First-principles data

crystal; case; method; remark; σ_peak (O K-edge absorption, 1st of 5 peaks) [Mb]; O K-edge XAS intensity at the top of peak 2 of 5 (as a cross section) [Mb]; O K-edge absorption cross section at the 3rd of 5 peaks [Mb]; peak absorption cross section σ_peak at the oxygen K edge (4th peak out of 5) [Mb]; peak absorption cross section σ_peak at the oxygen K edge (5th peak out of 5) [Mb]
a-InGaZnO4 obtained at a quenching rate of 3 K ps⁻¹; "O atom (neighbours Ga at 1.86 Å (which has 4 O), Zn at 2.02 Å (4 O), Zn at 2.08 Å (4 O), Zn at 2.17 Å (4 O); 2.56 Å from the defect) at an O vacancy (charge +2; the missing O was bonded to 1 In and 2 Ga; nearest metals Ga at 2.4 Å, Zn at 2.7 Å, Ga at 2.7 Å, In at 2.8 Å and Zn at 2.8 Å), broadening of 1 eV, energy axis shifted so the ZnO peak matches experiment"; r2SCAN with half a core hole; "not checked against measurements; a learned potential made the glass"; 1.17; 1.21; 0.75; 0.50; 0.48